First-principles data

Crystal & System & Functional & Remark & Energy gained as the hydroxylated monolayer bonds to the metal and releases H2 (positive if favorable) [J/m²] \\
\hline
Cu(111) under a methylated silica monolayer that faces it with 2 metal-bound oxygens and 2 hydroxyl groups per Si8O12 cell & a model of a low-k dielectric & RPA & not checked against measurements; an idealized interface; sensitive to the k-points & 0.128 \\
Ir(111) under a methylated silica monolayer that faces it with 4 metal-bound oxygens per Si8O12 cell & a model of a low-k dielectric & RPBE+D4 & not checked against measurements; an idealized interface; its dispersion energy is unsure & 0.067 \\